First-principles data

[r²SCAN] RbSr₂La₂BiCu₃O₁₀ [P1̄, No. 2]: net magnetization = 0.00 Bohr magnetons per atom
[r²SCAN+rVV10] Li₄HgCdSn₂S₈ [P4̄2m, No. 111]: G = 17 GPa, elastic modulus = 45 GPa
[r²SCAN+U] TiGeO₄ [Pmma, No. 51]: calculated VBM–CBM gap = 2.68 eV
[r²SCAN] Li6WN4 [P42/nmc], (101) surface: ionisation energy = 4.43 eV
[r²SCAN] Y₂PdPb₆(1 1 1) surface [Fm3̄m, No. 225] (remark: perhaps lowered by a distortion): E_surf = 0.20 J m⁻²
[r²SCAN] ScMnB₄ [Cmmm, No. 65]: crystal density = 4.51 g/cc, energy above the convex hull of competing phases = -24 meV per atom, E_coh = 6.02 eV atom⁻¹, N(EF) = 0.25 per eV per atom
[HSE06+D3] Cd₆(OH)S₅Cl [P2₁/m, No. 11]: calculated VBM–CBM gap = 2.34 eV
[HSEsol] Ag8In8SbTe7S7I [P1]: average volume per atom = 28.8 Å³ per atom
[r²SCAN+rVV10] MgCdSiS₄(3 0 1) surface [I4̄, No. 82]: E_surf = 0.56 J m⁻²
[r²SCANh] Rb₂₄La₇ReO₂₄ [Pm, No. 6] (remark: the magnetic order is undecided): net magnetization = 0.04 Bohr magnetons per atom
[r²SCAN+U+rVV10] La₂NiHfO₆ [P2₁/c, No. 14]: maximum magnetic moment on an individual atom = 1.71 μ_B, magnetization = 0.00 T, magnetic energy difference ΔE = E_other − EFM (lowest-energy other order) = -4 meV per magnetic atom
[r²SCAN] ScFeOs₂Al₂(022̄1) surface [P3̄m1, No. 164] (remark: perhaps lowered by a distortion): E_surf = 2.22 J m⁻²
[RPBE] Sc₃Hf₃Ru₈Bi₂(1 1 0) surface [Pm3̄m, No. 221]: ΔE_N (RPBE) = -1.31 eV
[r²SCAN+rVV10] Sr₃CuAsTe₂ [P6₃/mmc, No. 194], neutral Te vacancy: change in total supercell magnetisation on introducing a vacancy = 0.00 μ_B
[r²SCAN] CaCoO(AsO₄) [C2/c, No. 15], without spin polarization: crystal density = 4.70 g/cc, E_coh = 4.84 eV atom⁻¹, N(EF) = 0.122 per eV per atom
[r²SCAN] La₂O₂(O₂) [C2/m, No. 12], (1 1 1̄) surface plane: E_surf = 0.72 J m⁻²